(130)-oriented AlHf$_{3}$N surface (space group #63) by r²SCAN => r2SCAN molecular adsorption energy of H$_{2}$O -1.03 eV
Fe3Ni18Al2B6 (space group R-3m), (0001) surface by r²SCAN => r2SCAN molecular adsorption energy of H$_{2}$O -0.64 eV
Fe3Co14Ni6B6 (space group R-3m), (0001) surface by r²SCAN => r2SCAN molecular adsorption energy of H$_{2}$O -0.71 eV
(010)-oriented AuTi$_{2}$B surface (space group #63) by r²SCAN => r2SCAN molecular adsorption energy of H$_{2}$O -0.28 eV
Hf3Pb2C2 (space group P-3m1), (0001) surface by r²SCAN => r2SCAN molecular adsorption energy of H$_{2}$O -0.09 eV
(110)-oriented Ni$_{5}$Ge surface (space group #67) by r²SCAN => r2SCAN molecular adsorption energy of H$_{2}$O -0.48 eV
Pt6ZnAl (space group P4/mmm), (112) surface by r²SCAN => r2SCAN molecular adsorption energy of H$_{2}$O -0.57 eV
Sc5Hf6N12 (space group P-3m1), (0001) surface by r²SCAN => r2SCAN molecular adsorption energy of H$_{2}$O -0.37 eV
(001)-oriented Ge$_{9}$Sb$_{2}$ surface (space group #51) by r²SCAN => r2SCAN molecular adsorption energy of H$_{2}$O -0.35 eV
(100)-oriented AuIrNi$_{4}$TaTe$_{2}$ surface (space group #12) by r²SCAN => r2SCAN molecular adsorption energy of H$_{2}$O -0.25 eV
trinickel silicide (Ni$_{3}$Si) (space group #221), (111) facet by r²SCAN => r2SCAN molecular adsorption energy of H$_{2}$O -0.45 eV
(211)-oriented AuWTa$_{2}$ surface (space group #131) by r²SCAN => r2SCAN molecular adsorption energy of H$_{2}$O -1.25 eV
rock-salt NbC (space group Fm-3m), (100) surface by r²SCAN => r2SCAN molecular adsorption energy of H$_{2}$O -0.58 eV
(103)-oriented Sn$_{10}$In$_{12}$Mg$_{2}$PTe$_{23}$ surface (space group #44) by r²SCAN => r2SCAN molecular adsorption energy of H$_{2}$O -0.76 eV
(311)-oriented AlPt$_{8}$ surface (space group #12) by r²SCAN => r2SCAN molecular adsorption energy of H$_{2}$O -0.77 eV
TaVAuC (space group P-3m1), (0001) surface by r²SCAN => r2SCAN molecular adsorption energy of H$_{2}$O -0.28 eV
(001)-oriented Pt$_{2}$OsMo$_{3}$ surface (space group #51) by r²SCAN => r2SCAN molecular adsorption energy of H$_{2}$O -0.59 eV
(001)-oriented Bi$_{35}$In$_{35}$CdO surface (space group #6) by r²SCAN => r2SCAN molecular adsorption energy of H$_{2}$O -0.55 eV
Hf4Au3AlN2 (space group P-3m1), (0001) surface by r²SCAN => r2SCAN molecular adsorption energy of H$_{2}$O -0.73 eV
(101)-oriented Zn$_{4}$Pt$_{9}$Ni$_{2}$Mg surface (space group #47) by r²SCAN => r2SCAN molecular adsorption energy of H$_{2}$O -0.80 eV
(0001)-oriented Hf$_{3}$C$_{2}$Sb$_{2}$ surface (space group #166) by r²SCAN => r2SCAN molecular adsorption energy of H$_{2}$O -0.09 eV
Nb2HgC (space group P-3m1), (0001) surface by r²SCAN => r2SCAN molecular adsorption energy of H$_{2}$O -0.21 eV
(010)-oriented Al$_{5}$ZnIr$_{6}$ surface (space group #65) by r²SCAN => r2SCAN molecular adsorption energy of H$_{2}$O -0.52 eV
(111)-oriented CuIr surface (space group #227) by r²SCAN => r2SCAN molecular adsorption energy of H$_{2}$O -0.62 eV